First-principles data

Within DFT-r2SCAN, Al<sub>7</sub>CdLa<sub>2</sub> (space group P4mm) is found to have a ρ of 4.440 g/cm³, an average nearest-neighbor distance ⟨d<sub>NN</sub>⟩ of 2.764 Å, a unit cell dimension a of 4.409 Å, a lattice parameter c of 11.14 Å and an average distance from the Cd site to its 5 nearest neighbors of 2.685 Å.